Compound, Space group, System, Method, Average volume per atom [A^3/atom]
In6Al2P5As3, Cm, -, PET-OMat-S (machine-learned potential), 26.0
Mg5SeTe4, I-4m2, -, SCAN, 31.9
Hf3Sn, Pm-3n, -, HSEsol, 21.2
BaAg2SiS3Se, P1, -, optPBE-vdW, 24.6
CaMg3Bi2N6, P1, -, vdW-DF3-opt1, 15.3
Sb6S3Se2Te4, Cm, at 1.5 GPa, PET-OMat-S+D3(BJ) (machine-learned potential), 27.1
double perovskite Ba2ScNbO6, Fm-3m, -, SCAN+rVV10, 13.9
In2Te2BrI, Cm, -, PET-OMat-S+D3(BJ) (machine-learned potential), 36.6